HSE gives the orthorhombic K2PtSb2(010) surface (Cmcm) (d_slab = 14.5 Å) a mean nearest-neighbour (NN) spacing of 2.964 Å, a film thickness measured between the outermost atomic centers of 12.66 Å and a min. internuclear distance of 2.672 Å.
r²SCAN predicts that the tetragonal Sc5Ni4Zn(110) surface (P4/mmm) (d_slab = 8.9 Å) has a mean nearest-neighbour (NN) spacing of 2.597 Å, a film thickness measured between the outermost atomic centers of 7.037 Å and a min. internuclear distance of 2.501 Å.
r²SCAN predicts that the trigonal HfTa2NbN4(11-20) surface (P3m1) (d_slab = 7.5 Å) has a mean nearest-neighbour (NN) spacing of 2.102 Å, a film thickness measured between the outermost atomic centers of 6.085 Å and a min. internuclear distance of 1.987 Å.
r²SCAN gives the (010) surface of Cu2SbTe3 (Cc) (14.7 Å film) a mean nearest-neighbour (NN) spacing of 2.576 Å, a film thickness measured between the outermost atomic centers of 12.26 Å and a min. internuclear distance of 2.474 Å.
r²SCAN predicts that the (101) surface of Mg4HfAg5 (P4/mmm) (12.5 Å film) has a mean nearest-neighbour (NN) spacing of 2.830 Å, a film thickness measured between the outermost atomic centers of 12.26 Å and a min. internuclear distance of 2.781 Å.
GGA-PBEsol gives the (100) surface of NbVN2 (Imm2) (4.3 Å film) a mean nearest-neighbour (NN) spacing of 2.008 Å, a film thickness measured between the outermost atomic centers of 2.802 Å and a min. internuclear distance of 1.947 Å.
GGA-PBEsol predicts that a (10-10)-oriented film of MnNi5 (~7 Å slab cut parallel to {11-20} of the hexagonal parent structure, with Pt occupying the outermost Ni sites) has a mean nearest-neighbour (NN) spacing of 2.443 Å, a geometric thickness (center to center of the outermost atoms) of 6.680 Å and a separation between a replacement atom and the closest atom in the rest of the thin film of 2.486 Å.
r²SCAN gives the orthorhombic YRu2CP(100) surface (Cmcm) (d_slab = 5.6 Å) a mean nearest-neighbour (NN) spacing of 2.090 Å, a film thickness measured between the outermost atomic centers of 3.803 Å and a min. internuclear distance of 1.819 Å.
GGA-PBEsol gives the (010) surface of HfZr2MoC4 (C2/m) (8.1 Å film) a mean nearest-neighbour (NN) spacing of 2.139 Å, a film thickness measured between the outermost atomic centers of 6.493 Å and a min. internuclear distance of 2.011 Å.
r²SCAN predicts that the trigonal Cs2TcF6(11-20) surface (P-3m1) (d_slab = 9.3 Å) has a mean nearest-neighbour (NN) spacing of 2.178 Å, a film thickness measured between the outermost atomic centers of 8.748 Å and a min. internuclear distance of 1.881 Å.
GGA-PBEsol predicts that a (001)-oriented film of Sc2Ti2CBi2 (thickness ≈ 15 Å, indices referred to the ordered cell, Lu substituted for the outermost Sc) has a mean nearest-neighbour (NN) spacing of 2.411 Å, a geometric thickness (center to center of the outermost atoms) of 12.01 Å and a separation between a replacement atom and the closest atom in the rest of the thin film of 2.248 Å.
r²SCAN gives the monoclinic Sr4O3F2(010) surface (C2/m) (d_slab = 7.2 Å) a mean nearest-neighbour (NN) spacing of 2.348 Å, a film thickness measured between the outermost atomic centers of 5.554 Å and a min. internuclear distance of 2.267 Å.
r²SCAN gives the cubic V3Ir(110) surface (Fm-3m) (d_slab = 8.4 Å) a mean nearest-neighbour (NN) spacing of 2.519 Å, a film thickness measured between the outermost atomic centers of 6.255 Å and a min. internuclear distance of 2.483 Å.
GGA-PBEsol predicts that a (001) film of Cr2Rh5 (about 10 Å thick ({11-23} on the underlying hexagonal axes), with Ni for the outermost Rh) has a mean nearest-neighbour (NN) spacing of 2.464 Å, a geometric thickness (center to center of the outermost atoms) of 8.990 Å and a separation between a replacement atom and the closest atom in the rest of the thin film of 2.334 Å.
r²SCAN gives the rhombohedral InTeS2(11-20) surface (R-3m) (d_slab = 3.8 Å) a mean nearest-neighbour (NN) spacing of 2.538 Å, a film thickness measured between the outermost atomic centers of 2.324 Å and a min. internuclear distance of 2.477 Å.
r²SCAN predicts that the (001) surface of Hf5Bi4 (I4/m) (3.8 Å film) has a mean nearest-neighbour (NN) spacing of 2.911 Å, a film thickness measured between the outermost atomic centers of 3.031 Å and a min. internuclear distance of 2.907 Å.
r²SCAN+D3(BJ) gives a freestanding sheet of monoclinic ZrMo2Se4Te2 (Cm) (2L) a mean nearest-neighbour (NN) spacing of 2.599 Å, a geometric thickness (center to center of the outermost atoms) of 10.43 Å and an average layer-to-layer distance of 6.735 Å.
r²SCAN gives the tetragonal Hf5Mn4Ga(110) surface (P4/mmm) (d_slab = 8.9 Å) a mean nearest-neighbour (NN) spacing of 2.716 Å and a min. internuclear distance of 2.655 Å.
HSE gives the monoclinic LuSeO3F(010) surface (P21/m) (d_slab = 13.8 Å) a mean nearest-neighbour (NN) spacing of 1.851 Å, a film thickness measured between the outermost atomic centers of 12.67 Å and a min. internuclear distance of 1.659 Å.
GGA-PBEsol gives the (100) surface of Mn2Fe5Co (I4mm) (5.9 Å film) a mean nearest-neighbour (NN) spacing of 2.369 Å, a film thickness measured between the outermost atomic centers of 3.982 Å and a min. internuclear distance of 2.338 Å.
GGA-PBEsol predicts that a (110)-oriented film of YNiCu (thickness ≈ 9 Å, indices referred to the ordered cell, Ag substituted for the outermost Cu) has a mean nearest-neighbour (NN) spacing of 2.475 Å, a geometric thickness (center to center of the outermost atoms) of 8.583 Å and a separation between a replacement atom and the closest atom in the rest of the thin film of 2.499 Å.
r²SCAN gives the tetragonal TaCu2Zn3(110) surface (P4/mmm) (d_slab = 6.0 Å) a mean nearest-neighbour (NN) spacing of 2.536 Å, a film thickness measured between the outermost atomic centers of 4.273 Å and a min. internuclear distance of 2.473 Å.
HSE predicts that the tetragonal K4AgCl5(110) surface (I4) (d_slab = 13.5 Å) has a mean nearest-neighbour (NN) spacing of 2.878 Å, a film thickness measured between the outermost atomic centers of 12.16 Å and a min. internuclear distance of 2.686 Å.
GGA-PBEsol predicts that a (001)-oriented film of Au2Ag8Zn (thickness ≈ 12 Å, indices referred to the ordered cell, Mg substituted for the outermost Ag) has a mean nearest-neighbour (NN) spacing of 2.774 Å, a geometric thickness (center to center of the outermost atoms) of 11.56 Å and a separation between a replacement atom and the closest atom in the rest of the thin film of 2.744 Å.
r²SCAN predicts that the orthorhombic Y6CoCu5(001) surface (Immm) (d_slab = 14.4 Å) has a mean nearest-neighbour (NN) spacing of 2.829 Å, a film thickness measured between the outermost atomic centers of 12.15 Å and a min. internuclear distance of 2.757 Å.
HSE predicts that the tetragonal NaLiTe(100) surface (P4/nmm) (d_slab = 9.0 Å) has a mean nearest-neighbour (NN) spacing of 2.802 Å, a film thickness measured between the outermost atomic centers of 6.578 Å and a min. internuclear distance of 2.624 Å.
r²SCAN predicts that the (110) surface of Ru2NiAl3 (P4/mmm) (4.2 Å film) has a mean nearest-neighbour (NN) spacing of 2.479 Å, a film thickness measured between the outermost atomic centers of 2.126 Å and a min. internuclear distance of 2.430 Å.
r²SCAN gives the hexagonal Fe3Pt(10-10) surface (P63/mmc) (d_slab = 11.2 Å) a mean nearest-neighbour (NN) spacing of 2.534 Å, a film thickness measured between the outermost atomic centers of 9.796 Å and a min. internuclear distance of 2.506 Å.
HSE predicts that the (110) surface of Bi3InTe6 (Cmc21) (9.6 Å film) has a mean nearest-neighbour (NN) spacing of 2.879 Å, a film thickness measured between the outermost atomic centers of 7.765 Å and a min. internuclear distance of 2.799 Å.
HSE predicts that the (110) surface of Cu2Ge3O8 (C2/m) (9.7 Å film) (remark: not the ground state) has a mean nearest-neighbour (NN) spacing of 1.835 Å, a film thickness measured between the outermost atomic centers of 9.079 Å and a min. internuclear distance of 1.708 Å.
GGA-PBEsol gives the tetragonal YFe2GeP(100) surface (I4mm) (d_slab = 5.8 Å) (remark: doubtful) a mean nearest-neighbour (NN) spacing of 2.346 Å, a film thickness measured between the outermost atomic centers of 4.249 Å and a min. internuclear distance of 2.108 Å.
HSE predicts that the monoclinic Ca2NbN3(110) surface (C2/c) (d_slab = 10.8 Å) has a mean nearest-neighbour (NN) spacing of 2.073 Å, a film thickness measured between the outermost atomic centers of 9.821 Å and a min. internuclear distance of 1.877 Å.